At the r²SCAN level, Ti6C3O4 (No. 166) shows a net magnetization of 0.00 μ_B/atom.